Calculated properties

r2SCAN meta-GGA run on Al3 Sc1 [Pm-3m, cubic], I at an interstitial site, most stable site, I takes a site of Al and pushes that atom out, I next to 10 Al and 4 Sc, host Al displaced off the lattice sites finished: d_min(I-Al) = 2.89 Å, d_min(I-Sc) = 2.94 Å, I–vacancy distance (vacancy on the nearest ideal Al site) = 0.31 Å